| formula | symmetry | system | method | average displacement of first-nearest-neighbor atoms away from the defect site [Å] | largest host-atom relaxation distance [Å] |
|---|---|---|---|---|---|
| Si7GeSn6 | Imm2 | neutral Sn-on-Si antisite (site 5 of 7), 28-atom cell | r²SCAN | 0.149 | 0.152 |
| AgCu2I4 | P-42m | neutral Cu vacancy, 28-atom cell | r²SCAN | 0.024 | 0.081 |
| Sn3Ge11 | R3m | V_Ge^0 defect (site 7 of 11), 42-atom supercell | r²SCAN | -0.440 | 0.444 |
| Sc4IrAg3 | R-3m | neutral Ag vacancy (next to 3 Ag, 3 Ir and 8 Sc), 32-atom cell | r²SCAN | -0.038 | 0.207 |